First-principles data

| Compound | Symmetry | System | Functional | Remark | A_iso(⁶¹Ni) [MHz] |
|---|---|---|---|---|---|
| anatase TiO2 | I41/amd | Ni replacing Ti (Ni_Ti), charge -2, spin 1, about D2d symmetry, nucleus: Ni with 6 O at 2.01 to 2.09 Å, part of the defect and with the most spin | DD-PBE0 on HSE06 geometries | transition-metal guests' couplings missed their lab check; much of the isotropic part may be the PAW potential's error; the orbital term is left out, and may be large | 66.7 |
| α-Al2O3 | R-3c | Ni on Al's site, charge -2, spin 1/2, about C1 symmetry, nucleus: Ni with 4 O at 1.97 to 2.24 Å, part of the defect and with the most spin | DD-PBE0 on HSE06 geometries | transition-metal guests' couplings missed their lab check; much of the isotropic part may be the PAW potential's error; the orbital term is left out, and may be large | 75.9 |
| Si | - | Ni–B defect pair (Ni_i–B_Si), charge 0, spin 1/2, about Cs symmetry, nucleus: Ni with 1 B at 2.10 Å and 7 Si at 2.44 to 2.77 Å, part of the defect and with the most spin | PBEsol on HSE06 geometries | transition-metal guests' couplings missed their lab check; another electronic state than HSE06's; much of the isotropic part may be the PAW potential's error; the orbital term is left out, and may be large | 5.67 |